First-principles data

At the r2SCAN meta-GGA level, tetragonal IrPt2Pd in P4/mmm, #123 (at the lattice parameters of CoPt2Pd) shows a mean carrier speed at the Fermi energy of 3.171 10⁵ m/s.

According to r2SCAN meta-GGA, rhombohedral CaZrBi2 in R-3m, #166 (uniaxially strained by -1.2% along [1-100]) has a lowest optical phonon frequency at Γ (imaginary shown as negative) of 86.47 1/cm.

At the HSE06 hybrid DFT level, half-Heusler lithium zinc phosphide (-1% isotropic strain within the (111) plane) shows a theoretical direct gap Eg,dir of 2.578 eV.

At the rSCAN level, orthorhombic Y4SbS3 in Cmmm, #65 shows a V/N of 23.2 Å³/atom.

According to r2SCAN+SOC, rhombohedral V2IrC in R3m, #160 has a formation energy of -0.63 eV/atom.

At the BEEF-vdW level, triclinic Al2SeSI2 in P-1, #2 shows a K0 of 8 GPa.

At the HSE12s level, Mg2Si in P4/nmm shows a theoretical band gap of 0.00 eV. In experiments on Mg2Si (antifluorite, Fm-3m), the band gap is 0.78 eV.

According to MACE-MPA-0 (machine-learned potential), trigonal Ta3MoGe2C2 in P3m1, #156 has a lowest optical phonon frequency at Γ (imaginary shown as negative) of 63.05 1/cm.

At the DFT (PBEsol) level, orthorhombic RuPtO4 in Cmmm, #65 (under 4 GPa pressure) shows a density of electronic states g(E) within roughly 0.2 eV on either side of the Fermi level of 0.616 states/eV per atom.

According to HSE06 hybrid DFT, WPtAg in P4/nmm (-1.2% biaxial strain in the (001) plane) has a theoretical band gap of 0.00 eV.

According to rVV10, trigonal InGa7Se6S2 in P3m1, #156 (under 0.5 GPa pressure) has a lowest optical phonon frequency at Γ (imaginary shown as negative) of 14.22 1/cm.

According to HSE06 hybrid DFT, tetragonal Hf5Pd in P4/mmm, #123 has a V/N of 21.3 Å³/atom.

At the MGGAC level, Ga2ScAsS3 in Cm (remark: doubtful) shows a harmonic mean of the directional hole effective masses of 0.622 mₑ.

At the HSE06 hybrid DFT level, hexagonal LiTaO2 in P6_3/mmc, #194 shows a theoretical direct gap Eg,dir of 2.702 eV.

At the rVV10 level, MnSeF in P3m1 (+0.75% shear strain between [11-20] and [1-100]) shows a lowest optical phonon frequency at Γ (imaginary shown as negative) of 130.4 1/cm.

At the DFT (PBEsol) level, monoclinic LaAlSeS in Pm, #6 (+1.6% isotropic strain within the (001) plane) shows a lowest optical phonon frequency at Γ (imaginary shown as negative) of 112.4 1/cm.

At the MACE-MPA-0 (machine-learned potential) level, tetragonal Au2CuSbSe4 in I-42m, #121 (under 0.5 GPa pressure) (remark: without LO-TO splitting) shows a highest Γ-point phonon frequency of 162 1/cm.

At the Stillinger-Weber (force field) level, orthorhombic HgZn2S2Se in Imm2, #44 shows a V/N of 22.5 Å³/atom.

According to HSE06 hybrid DFT, tetragonal CaAuPdGe2 in I-4m2, #119 has a lowest optical phonon frequency at Γ (imaginary shown as negative) of 31.07 1/cm.

At the TASK level, CsSrAlI6 in P312 (remark: doubtful) shows an electron effective mass of 1.54 mₑ.

At the vdW-DF-cx level, trigonal LaPbSbO6 in P312, #149 shows a V/N of 15.3 Å³/atom.

At the r2SCAN meta-GGA level, Ba2N in P4/nmm (on the lattice of Ba2O) shows a density of electronic states g(E) within roughly 0.2 eV on either side of the Fermi level of 0.575 states/eV per atom.

According to r2SCAN meta-GGA, orthorhombic In3Al2P4N in Imm2, #44 has a V/N of 21.0 Å³/atom.

At the r2SCAN-L level, hexagonal W4VC5 in P-6m2, #187 shows a formation energy of -0.21 eV/atom.